B6AsP2Sb3 in P31m was studied in DFT-PBE, where its shear modulus (Hill average) equals 105.2 GPa, its Young's modulus (Hill average) equals 243.5 GPa, its highest zone-centre vibration of the computed cell equals 720.7 cm⁻¹, its energy of mixing from B2PSb and B2AsSb in the P3m1 structure equals -5.399 meV/atom, its Poisson's ratio (Hill average) equals 0.157 and its Vickers hardness (empirical estimate) equals 15.89 GPa.

Within PET-OMat-S+D3(BJ) (machine-learned potential), AgInBr4 in P21/c, #14 is found to have a shear modulus (Hill average) of 8.54 GPa, a Young's modulus (Hill average) of 23.18 GPa, a highest zone-centre vibration of the computed cell of 203.2 cm⁻¹, a Poisson's ratio (Hill average) of 0.357, a longitudinal speed of sound in a polycrystal of 2.715 km/s and a transverse speed of sound in a polycrystal of 1.280 km/s.

Within PET-MAD-S 1.6 (machine-learned potential), NaSbN2 in I-42d, #122 is found to have a shear modulus (Hill average) of 33.91 GPa, a Young's modulus (Hill average) of 87.46 GPa, an elastic constant C11 of 146.4 GPa, an elastic constant C12 of 30.47 GPa, an elastic constant C13 of 59.63 GPa and an elastic constant C33 of 66.63 GPa.

Within SevenNet-0 (machine-learned potential), BaSr3BiSb in Imm2 is found to have a shear modulus (Hill average) of 9.44 GPa, a Young's modulus (Hill average) of 24.76 GPa, a highest zone-centre vibration of the computed cell of 104.9 cm⁻¹ and an energy of mixing from Ba4BiSb and Sr4BiSb in the I4mm structure of 27.52 meV/atom.

Within SevenNet-l3i5 (machine-learned potential), TiGeSi2N4O2 in P1, #1 is found to have a shear modulus (Hill average) of 57.62 GPa, a Young's modulus (Hill average) of 146.8 GPa, a highest zone-centre vibration of the computed cell of 1005 cm⁻¹, a Poisson's ratio (Hill average) of 0.274, a longitudinal speed of sound in a polycrystal of 7.524 km/s and a transverse speed of sound in a polycrystal of 4.199 km/s.

Sr3Cd2InAl6Sb3 in P31m, #157 was studied in PET-OMAD-S (machine-learned potential), where its shear modulus (Hill average) equals 6.33 GPa, its Young's modulus (Hill average) equals 18.06 GPa and its highest zone-centre vibration of the computed cell equals 267.8 cm⁻¹.

cubic BaTiO3 in Pm-3m was studied in DFT-r2SCAN, where its shear modulus (Hill average) equals 119.9 GPa, its Young's modulus (Hill average) equals 294.9 GPa, its elastic constant C11 equals 319.0 GPa, its elastic constant C12 equals 113.6 GPa, its elastic constant C44 equals 132.9 GPa and its Poisson's ratio (Hill average) equals 0.230. Measurements on BaTiO3 (Pm-3m) find a Young's modulus of 120 GPa (cubic, ceramic, above Tc), a C11 of 214 GPa (cubic), a C12 of 140 GPa (cubic) and a C44 of 108 GPa (cubic, single crystal, paraelectric phase). Measurements on BaTiO3 (P4mm) find a Poisson's ratio of 0.3 (ceramic, approximate value). Measurements on BaTiO3 (tetragonal, P4mm) find a shear modulus of 67 GPa (293 K, polycrystal average from single-crystal data).

Within PET-MAD-S 1.6 (machine-learned potential), ZrTi5N6 in C2/m, #12 is found to have a shear modulus (Hill average) of 147.9 GPa and a Young's modulus (Hill average) of 368.7 GPa.

Within EAM (force field), CoNi2Cu3 in Pmmm, #47 is found to have a shear modulus (Hill average) of 66.44 GPa, a Young's modulus (Hill average) of 171.4 GPa, a Poisson's ratio (Hill average) of 0.289, a longitudinal speed of sound in a polycrystal of 5.020 km/s, a transverse speed of sound in a polycrystal of 2.732 km/s and an elastic Debye temperature of 403.0 K.

Nb6AsP5 in Imm2, #44 was studied in SevenNet-l3i5 (machine-learned potential), where its shear modulus (Hill average) equals 97.80 GPa and its Young's modulus (Hill average) equals 248.8 GPa.

Ga3Al3P2As4 in P3m1, #156 was studied in SevenNet-l3i5 (machine-learned potential), where its shear modulus (Hill average) equals 32.35 GPa, its Young's modulus (Hill average) equals 83.55 GPa, its elastic constant C11 equals 113.8 GPa, its elastic constant C12 equals 48.90 GPa, its elastic constant C13 equals 36.15 GPa and its elastic constant C33 equals 131.1 GPa.

normal spinel Mg2SnO4 in Fd-3m, #227 was studied in DFT-PBE, where its shear modulus (Hill average) equals 63.62 GPa, its Young's modulus (Hill average) equals 165.2 GPa, its elastic constant C11 equals 184.4 GPa, its elastic constant C12 equals 112.4 GPa and its elastic constant C44 equals 93.11 GPa.

In3Al2GaN6 in P31m was studied in PET-OMat-S (machine-learned potential), where its shear modulus (Hill average) equals 78.25 GPa, its Young's modulus (Hill average) equals 198.7 GPa, its highest zone-centre vibration of the computed cell equals 684.3 cm⁻¹ and its energy of mixing from InGaN2 and InAlN2 in the P3m1 structure equals -1.463 meV/atom.

CoNi3Ge2Si2 in Pm, #6 was studied in SevenNet-l3i5 (machine-learned potential), where its shear modulus (Hill average) equals 46.54 GPa and its Young's modulus (Hill average) equals 127.6 GPa.

Within Stillinger-Weber (force field), Cd2Zn8S8TeSe in Pm, #6 is found to have a shear modulus (Hill average) of 35.66 GPa, a Young's modulus (Hill average) of 93.96 GPa, a highest zone-centre vibration of the computed cell of 452.8 cm⁻¹ and an energy of mixing from CdZn4S4Te and CdZn4S4Se in the R3m structure of 0.731 meV/atom.

HfZr2W3N6 in P3 was studied in PET-MAD-S 1.6 (machine-learned potential), where its shear modulus (Hill average) equals 155.8 GPa, its Young's modulus (Hill average) equals 395.0 GPa, its highest zone-centre vibration of the computed cell equals 715.6 cm⁻¹, its energy of mixing from HfWN2 and ZrWN2 in the P-6 structure equals -4.242 meV/atom, its Poisson's ratio (Hill average) equals 0.268 and its longitudinal speed of sound in a polycrystal equals 6.450 km/s.